Calculated properties

Li4Si2TeSe4S [Cm] was studied in PET-OMat-S+D3(BJ) (machine-learned potential), where its polycrystalline shear wave velocity equals 2.082 km s⁻¹ and its θ$_{D}$ from elastic constants equals 245.9 K.